Simulation summary

Compound; Symmetry; Case; Method; Remark; Result
cubic platinum dialuminide; Fm-3m; substitutional Cl impurity at the Pt site; GGA-PBEsol; not checked against measurements; "defect formation energy relative to the lowest-energy Cl site at the Pt-rich limit where a native defect becomes spontaneous 0.00 eV; defect formation energy relative to the lowest-energy Cl site at the Al-rich limit where a native defect becomes spontaneous 0.00 eV; relative formation energy of Cl (most stable site = 0) at chemical potentials midway between the two limits 0.00 eV"
orthorhombic hafnium monosilicide; Pnma; off-center substitutional Cl at the Hf site; GGA-PBEsol; not checked against measurements; "defect formation energy relative to the lowest-energy Cl site at the Hf-rich limit where a native defect becomes spontaneous 6.11 eV; defect formation energy relative to the lowest-energy Cl site at the Si-rich limit where a native defect becomes spontaneous 0.00 eV; relative formation energy of Cl (most stable site = 0) at chemical potentials midway between the two limits 2.32 eV"
tetragonal ditantalum silicide; I4/mcm; substitutional Cl impurity at the Si site; GGA-PBEsol; not checked against measurements; "defect formation energy relative to the lowest-energy Cl site at the Ta-rich limit where a native defect becomes spontaneous 0.00 eV; defect formation energy relative to the lowest-energy Cl site at the Si-rich limit where a native defect becomes spontaneous 2.72 eV; relative formation energy of Cl (most stable site = 0) at chemical potentials midway between the two limits 0.00 eV"
orthorhombic yttrium monosilicide; Cmcm; interstitial Cl atom; GGA-PBEsol; not checked against measurements; "defect formation energy relative to the lowest-energy Cl site at the Y-rich limit where a native defect becomes spontaneous 2.85 eV; defect formation energy relative to the lowest-energy Cl site at the Si-rich limit where a native defect becomes spontaneous 0.31 eV; relative formation energy of Cl (most stable site = 0) at chemical potentials midway between the two limits 1.05 eV"
tetragonal Al3Os2; I4/mmm; substitutional Cl impurity at the Al site, the 2a Al site; r²SCAN; not checked against measurements; "defect formation energy relative to the lowest-energy Cl site at the Os-rich limit where a native defect becomes spontaneous 1.60 eV; defect formation energy relative to the lowest-energy Cl site at the Al-rich limit where a native defect becomes spontaneous 2.54 eV; relative formation energy of Cl (most stable site = 0) at chemical potentials midway between the two limits 1.60 eV"
tetragonal CaAl4; I4/mmm; off-center substitutional Cl at the Al site, the 4d Al site; GGA-PBEsol; not checked against measurements; "defect formation energy relative to the lowest-energy Cl site at the Al-rich limit where a native defect becomes spontaneous 0.87 eV; defect formation energy relative to the lowest-energy Cl site at the Ca-rich limit where a native defect becomes spontaneous 0.13 eV; relative formation energy of Cl (most stable site = 0) at chemical potentials midway between the two limits 0.13 eV"
cubic AlOs; Pm-3m; substitutional Cl impurity at the Al site; r²SCAN; not checked against measurements; "defect formation energy relative to the lowest-energy Cl site at the Os-rich limit where a native defect becomes spontaneous 0.15 eV; defect formation energy relative to the lowest-energy Cl site at the Al-rich limit where a native defect becomes spontaneous 2.07 eV; relative formation energy of Cl (most stable site = 0) at chemical potentials midway between the two limits 1.11 eV"
cubic AlMo3; Pm-3n; interstitial Cl atom; RPBE; not checked against measurements; "defect formation energy relative to the lowest-energy Cl site at the Mo-rich limit where a native defect becomes spontaneous 3.24 eV; defect formation energy relative to the lowest-energy Cl site at the Al-rich limit where a native defect becomes spontaneous 2.78 eV; relative formation energy of Cl (most stable site = 0) at chemical potentials midway between the two limits 2.47 eV"